Relaxed structures from a DFT study of Si on Zr's site at the coherent twin boundary through the cations on (111) in ZrN (Fm-3m)

They can include metastable forms and reference structures, such as a clean host or a free molecule. Learned potentials proposed many of the starting structures, and made any amorphous part.

A guest at one site (N126SiZr125), relaxed in r2SCAN:
252
Lattice="9.7285 0 0 -4.8643 8.4252 0 0 0 37.2119" pbc="T T T"
Zr 1.621 0.936 1.265
Zr 4.865 0.942 1.268
Zr 8.107 0.942 1.268
Zr -0.005 3.742 1.268
Zr 3.248 3.742 1.268
Zr 6.486 3.745 1.258
Zr -1.626 6.55 1.268
Zr 4.869 6.55 1.268
Zr 1.621 6.553 1.251
N 0.006 1.869 2.589
N 3.237 1.869 2.589
N 6.486 1.877 2.582
N -1.625 4.678 2.582
N 1.621 4.672 2.567
N 4.868 4.678 2.582
N -3.243 7.496 2.589
N -0.007 7.493 2.567
N 3.25 7.493 2.567
Zr 0.001 0 3.909
Zr 3.242 0 3.909
Zr -1.623 2.809 3.898
Zr 1.621 2.807 3.909
Zr 4.866 2.809 3.898
Zr -3.243 5.615 3.898
Zr 0.008 5.621 3.877
Zr 3.235 5.621 3.877
Zr 1.621 8.416 3.877
N 4.854 0.951 5.247
N 8.117 0.951 5.247
N -0.008 3.729 5.247
N 3.251 3.729 5.247
N 6.486 3.745 5.245
N -1.639 6.554 5.247
N 1.621 6.553 5.182
N 4.882 6.554 5.247
N 1.621 0.936 5.264
Zr 1.621 4.719 6.511
Zr 0.033 7.47 6.511
Zr 3.21 7.47 6.511
Zr 0.036 1.851 6.636
Zr 3.207 1.851 6.636
Zr 6.486 1.87 6.557
Zr -1.619 4.682 6.557
Zr 4.862 4.682 6.557
Zr -3.243 7.531 6.636
N 1.621 2.946 7.749
N -1.502 8.356 7.749
N 4.745 8.356 7.749
N 6.486 0.001 7.839
N -1.618 2.806 7.845
N 4.861 2.806 7.845
N -3.243 5.621 7.845
N -0.001 5.616 7.839
N 3.244 5.616 7.839
Zr 4.855 0.922 9.217
Zr 8.116 0.922 9.217
Zr 0.017 3.743 9.217
Zr 3.226 3.743 9.217
Zr 6.486 3.745 9.248
Zr -1.614 6.568 9.217
Zr 1.621 6.553 9.238
Zr 4.857 6.568 9.217
Si 1.621 0.936 9.772
N 6.486 0.004 10.635
N 0.141 0.081 10.626
N 3.102 0.081 10.626
N 1.621 2.646 10.626
N -1.6 2.796 10.641
N 4.843 2.796 10.641
N -3.243 5.641 10.641
N -0.003 5.615 10.635
N 3.246 5.615 10.635
Zr 6.486 1.872 11.92
Zr -1.621 4.681 11.92
Zr 1.621 4.686 11.924
Zr 4.864 4.681 11.92
Zr 0.005 7.486 11.924
Zr 3.238 7.486 11.924
Zr -0.026 1.887 12.015
Zr 3.268 1.887 12.015
Zr -3.243 7.459 12.015
N 6.486 3.745 13.242
N 1.621 6.553 13.228
N 1.621 0.936 13.273
N 4.883 0.926 13.253
N 8.088 0.926 13.253
N -0.001 3.766 13.253
N 3.243 3.766 13.253
N -1.603 6.542 13.253
N 4.846 6.542 13.253
Zr 0.003 0.002 14.603
Zr 3.24 0.002 14.603
Zr 6.486 0.007 14.583
Zr -1.617 2.806 14.589
Zr 1.621 2.805 14.603
Zr 4.86 2.806 14.589
Zr -3.243 5.622 14.589
Zr -0.006 5.613 14.583
Zr 3.249 5.613 14.583
N -0.004 1.875 15.928
N 3.247 1.875 15.928
N 6.486 1.873 15.915
N -1.622 4.68 15.915
N 1.621 4.688 15.913
N 4.865 4.68 15.915
N -3.243 7.484 15.928
N 0.007 7.485 15.913
N 3.236 7.485 15.913
Zr 1.621 0.936 17.233
Zr 4.866 0.932 17.236
Zr 8.105 0.932 17.236
Zr 0.002 3.748 17.236
Zr 3.241 3.748 17.236
Zr 6.486 3.745 17.233
Zr -1.617 6.553 17.236
Zr 1.621 6.553 17.235
Zr 4.86 6.553 17.236
N 0.003 0.002 18.56
N 3.24 0.002 18.56
N 6.486 0.002 18.56
N -1.621 2.808 18.554
N 1.621 2.805 18.56
N 4.864 2.808 18.554
N -3.243 5.617 18.554
N -0.002 5.616 18.56
N 3.244 5.616 18.56
Zr -0.004 1.874 19.887
Zr 3.246 1.874 19.887
Zr 6.486 1.875 19.883
Zr -1.624 4.679 19.883
Zr 1.621 4.682 19.882
Zr 4.866 4.679 19.883
Zr -3.243 7.485 19.887
Zr 0.001 7.488 19.882
Zr 3.242 7.488 19.882
N 1.621 0.936 21.192
N 4.865 0.933 21.198
N 8.106 0.933 21.198
N 0.002 3.747 21.198
N 3.241 3.747 21.198
N 6.486 3.745 21.201
N -1.618 6.554 21.198
N 1.621 6.553 21.198
N 4.861 6.554 21.198
Zr 0.004 0.002 22.521
Zr 3.239 0.002 22.521
Zr 6.486 0.001 22.518
Zr -1.62 2.807 22.517
Zr 1.621 2.804 22.521
Zr 4.862 2.807 22.517
Zr -3.243 5.619 22.517
Zr -0.001 5.616 22.518
Zr 3.243 5.616 22.518
N -0.003 1.874 23.869
N 3.246 1.874 23.869
N 6.486 1.876 23.868
N -1.624 4.679 23.868
N 1.621 4.683 23.867
N 4.867 4.679 23.868
N -3.243 7.485 23.869
N 0.002 7.488 23.867
N 3.241 7.488 23.867
Zr 1.621 0.936 25.169
Zr 4.863 0.935 25.173
Zr 8.109 0.935 25.173
Zr 0.002 3.744 25.173
Zr 3.241 3.744 25.173
Zr 6.486 3.745 25.177
Zr -1.621 6.555 25.173
Zr 1.621 6.553 25.177
Zr 4.864 6.555 25.173
N 0.001 0.001 26.456
N 3.242 0.001 26.456
N 6.486 0.001 26.453
N -1.621 2.808 26.454
N 1.621 2.807 26.456
N 4.864 2.808 26.454
N -3.243 5.617 26.454
N -0.001 5.616 26.453
N 3.244 5.616 26.453
Zr 0 1.872 27.856
Zr 3.243 1.872 27.856
Zr 6.486 1.872 27.856
Zr -1.621 4.681 27.856
Zr 1.621 4.68 27.856
Zr 4.864 4.681 27.856
Zr -3.243 7.489 27.856
Zr 0 7.489 27.856
Zr 3.243 7.489 27.856
N 0 0 29.258
N 3.243 0 29.258
N -1.622 2.809 29.256
N 1.621 2.809 29.258
N 4.865 2.809 29.256
N -3.243 5.616 29.256
N 0.001 5.618 29.255
N 3.241 5.618 29.255
N 1.621 8.423 29.255
Zr 1.621 0.936 30.528
Zr 4.866 0.936 30.531
Zr 8.105 0.936 30.531
Zr -0.001 3.746 30.531
Zr 3.244 3.746 30.531
Zr 6.486 3.745 30.532
Zr -1.621 6.551 30.531
Zr 1.621 6.553 30.537
Zr 4.863 6.551 30.531
N 0.003 1.871 31.841
N 3.24 1.871 31.841
N 6.486 1.873 31.841
N -1.622 4.68 31.841
N 1.621 4.677 31.839
N 4.865 4.68 31.841
N -3.243 7.492 31.841
N -0.003 7.491 31.839
N 3.246 7.491 31.839
Zr -1.622 2.809 33.192
Zr 1.621 2.811 33.195
Zr 4.865 2.809 33.192
Zr -3.243 5.616 33.192
Zr 0.001 5.617 33.192
Zr 3.242 5.617 33.192
Zr -1.619 8.424 33.195
Zr 1.621 8.424 33.192
Zr 4.862 8.424 33.195
N 1.621 0.936 34.507
N 4.864 0.938 34.51
N 8.107 0.938 34.51
N -0.002 3.744 34.51
N 3.245 3.744 34.51
N 6.486 3.745 34.512
N -1.623 6.552 34.51
N 1.621 6.553 34.514
N 4.866 6.552 34.51
Zr 0.002 1.871 35.822
Zr 3.241 1.871 35.822
Zr 6.486 1.869 35.824
Zr -1.618 4.682 35.824
Zr 1.621 4.678 35.819
Zr 4.861 4.682 35.824
Zr -3.243 7.491 35.822
Zr -0.003 7.491 35.819
Zr 3.245 7.491 35.819
N 6.486 -0.001 37.149
N -1.62 2.808 37.145
N 4.863 2.808 37.145
N -3.243 5.618 37.145
N 0.001 5.617 37.149
N 3.242 5.617 37.149
N 1.621 2.81 37.153
N -1.62 8.424 37.153
N 4.863 8.424 37.153

A guest at one site (N126SiZr125), relaxed in r2SCAN:
252
Lattice="9.7285 0 0 -4.8643 8.4252 0 0 0 37.2119" pbc="T T T"
N 0.157 0.09 0.071
N 3.086 0.09 0.071
N 1.621 2.628 0.071
Si 1.621 0.936 1.301
Zr 4.867 0.934 1.275
Zr 8.104 0.934 1.275
Zr 0 3.748 1.275
Zr 3.243 3.748 1.275
Zr 6.486 3.745 1.273
Zr -1.618 6.551 1.275
Zr 1.621 6.553 1.273
Zr 4.861 6.551 1.275
N 0.2 1.757 2.415
N 3.043 1.757 2.415
N -3.243 7.72 2.415
N 6.486 1.882 2.589
N -1.63 4.676 2.589
N 1.621 4.672 2.581
N 4.873 4.676 2.589
N -0.007 7.493 2.581
N 3.25 7.493 2.581
Zr 0.013 0.007 3.9
Zr 3.23 0.007 3.9
Zr 1.621 2.793 3.9
Zr 4.874 2.814 3.91
Zr 8.098 2.814 3.91
Zr 0.003 5.618 3.885
Zr 3.24 5.618 3.885
Zr 6.486 5.606 3.91
Zr 1.621 8.422 3.885
N 1.621 0.936 5.243
N 4.881 0.94 5.246
N 8.09 0.94 5.246
N 6.486 3.745 5.224
N -0.011 3.758 5.246
N 3.254 3.758 5.246
N -1.616 6.536 5.246
N 4.859 6.536 5.246
N 1.621 6.553 5.252
Zr 0.009 1.867 6.54
Zr 3.233 1.867 6.54
Zr 1.621 4.666 6.543
Zr -3.243 7.5 6.54
Zr -0.012 7.496 6.543
Zr 3.255 7.496 6.543
Zr 6.486 1.865 6.558
Zr -1.615 4.684 6.558
Zr 4.858 4.684 6.558
N 0 0 7.839
N 3.243 0 7.839
N 6.486 0 7.834
N -1.619 2.807 7.829
N 1.621 2.808 7.839
N 4.862 2.807 7.829
N -3.243 5.619 7.829
N 0 5.617 7.834
N 3.243 5.617 7.834
Zr 1.621 0.936 9.233
Zr 4.864 0.936 9.238
Zr 8.107 0.936 9.238
Zr 0 3.745 9.238
Zr 3.242 3.745 9.238
Zr 6.486 3.745 9.24
Zr -1.621 6.553 9.238
Zr 1.621 6.553 9.239
Zr 4.864 6.553 9.238
N 0.001 0.001 10.642
N 3.242 0.001 10.642
N 6.486 0 10.641
N -1.622 2.809 10.64
N 1.621 2.807 10.642
N 4.865 2.809 10.64
N -3.243 5.616 10.64
N 0 5.617 10.641
N 3.243 5.617 10.641
Zr 0 1.872 11.92
Zr 3.242 1.872 11.92
Zr 6.486 1.872 11.919
Zr -1.621 4.681 11.919
Zr 1.621 4.681 11.917
Zr 4.864 4.681 11.919
Zr -3.243 7.49 11.92
Zr 0 7.489 11.917
Zr 3.243 7.489 11.917
N 1.621 0.936 13.23
N 4.864 0.936 13.23
N 8.108 0.936 13.23
N 0.001 3.744 13.23
N 3.242 3.744 13.23
N 6.486 3.745 13.227
N -1.621 6.554 13.23
N 1.621 6.553 13.23
N 4.864 6.554 13.23
Zr 0 0 14.585
Zr 3.242 0 14.585
Zr 6.486 0.001 14.584
Zr -1.623 2.809 14.584
Zr 1.621 2.808 14.585
Zr 4.865 2.809 14.584
Zr -3.243 5.616 14.584
Zr -0.001 5.616 14.584
Zr 3.244 5.616 14.584
N -0.001 1.873 15.906
N 3.244 1.873 15.906
N 6.486 1.872 15.907
N -1.621 4.681 15.907
N 1.621 4.682 15.906
N 4.864 4.681 15.907
N -3.243 7.488 15.906
N 0.001 7.489 15.906
N 3.242 7.489 15.906
Zr 1.621 0.936 17.219
Zr 4.864 0.936 17.219
Zr 8.108 0.936 17.219
Zr 0 3.744 17.219
Zr 3.242 3.744 17.219
Zr 6.486 3.745 17.219
Zr -1.622 6.554 17.219
Zr 1.621 6.553 17.221
Zr 4.865 6.554 17.219
N 6.486 0 18.549
N -1.621 2.808 18.55
N 4.864 2.808 18.55
N -3.243 5.617 18.55
N 0 5.617 18.549
N 3.243 5.617 18.549
N 0 0 18.551
N 3.243 0 18.551
N 1.621 2.808 18.551
Zr 0 1.872 19.881
Zr 3.243 1.872 19.881
Zr 6.486 1.872 19.881
Zr -1.621 4.681 19.881
Zr 1.621 4.681 19.881
Zr 4.864 4.681 19.881
Zr -3.243 7.489 19.881
Zr 0 7.489 19.881
Zr 3.243 7.489 19.881
N 1.621 0.936 21.194
N 4.864 0.936 21.195
N 8.107 0.936 21.195
N 0.001 3.744 21.195
N 3.242 3.744 21.195
N 6.486 3.745 21.195
N -1.621 6.553 21.195
N 1.621 6.553 21.197
N 4.864 6.553 21.195
Zr 0.001 0 22.518
Zr 3.242 0 22.518
Zr 6.486 0.002 22.516
Zr -1.622 2.809 22.517
Zr 1.621 2.807 22.518
Zr 4.865 2.809 22.517
Zr -3.243 5.616 22.517
Zr -0.002 5.616 22.516
Zr 3.245 5.616 22.516
N 0 1.872 23.871
N 3.243 1.872 23.871
N 6.486 1.872 23.871
N -1.621 4.681 23.871
N 1.621 4.682 23.869
N 4.864 4.681 23.871
N -3.243 7.489 23.871
N 0.001 7.488 23.869
N 3.242 7.488 23.869
Zr 1.621 0.936 25.182
Zr 4.864 0.936 25.18
Zr 8.107 0.936 25.18
Zr 0 3.744 25.18
Zr 3.242 3.744 25.18
Zr 6.486 3.745 25.178
Zr -1.621 6.553 25.18
Zr 1.621 6.553 25.178
Zr 4.864 6.553 25.18
N 0 0 26.463
N 3.243 0 26.463
N 6.486 0 26.462
N -1.622 2.809 26.463
N 1.621 2.808 26.463
N 4.865 2.809 26.463
N -3.243 5.616 26.463
N 0 5.617 26.462
N 3.242 5.617 26.462
Zr 0 1.872 27.866
Zr 3.243 1.872 27.866
Zr 6.486 1.872 27.868
Zr -1.621 4.681 27.868
Zr 1.621 4.68 27.865
Zr 4.864 4.681 27.868
Zr -3.243 7.489 27.866
Zr 0 7.489 27.865
Zr 3.243 7.489 27.865
N 0.002 0.001 29.269
N 3.241 0.001 29.269
N 6.486 0 29.267
N -1.621 2.808 29.272
N 1.621 2.806 29.269
N 4.864 2.808 29.272
N -3.243 5.618 29.272
N 0 5.617 29.267
N 3.243 5.617 29.267
Zr 4.864 0.933 30.547
Zr 8.107 0.933 30.547
Zr 0.003 3.746 30.547
Zr 3.24 3.746 30.547
Zr 6.486 3.745 30.541
Zr -1.619 6.555 30.547
Zr 1.621 6.553 30.548
Zr 4.862 6.555 30.547
Zr 1.621 0.936 30.558
N -0.003 1.874 31.856
N 3.246 1.874 31.856
N 6.486 1.878 31.86
N -1.626 4.678 31.86
N 1.621 4.676 31.858
N 4.869 4.678 31.86
N -3.243 7.486 31.856
N -0.004 7.492 31.858
N 3.247 7.492 31.858
Zr 0.001 0.001 33.219
Zr 3.241 0.001 33.219
Zr -1.606 2.8 33.222
Zr 1.621 2.807 33.219
Zr 4.849 2.8 33.222
Zr -3.243 5.634 33.222
Zr 0.001 5.618 33.212
Zr 3.241 5.618 33.212
Zr 1.621 8.424 33.212
N 1.621 0.936 34.535
N 4.869 0.935 34.535
N 8.103 0.935 34.535
N -0.001 3.749 34.535
N 3.244 3.749 34.535
N 6.486 3.745 34.517
N -1.618 6.55 34.535
N 4.861 6.55 34.535
N 1.621 6.553 34.55
Zr 0.008 1.868 35.844
Zr 3.235 1.868 35.844
Zr 6.486 1.874 35.845
Zr -1.623 4.68 35.845
Zr 1.621 4.695 35.824
Zr 4.866 4.68 35.845
Zr -3.243 7.498 35.844
Zr 0.012 7.482 35.824
Zr 3.23 7.482 35.824
N -1.615 2.804 37.164
N 4.858 2.804 37.164
N -3.243 5.625 37.164
N 0.007 5.621 37.154
N 3.236 5.621 37.154
N 1.621 8.418 37.154
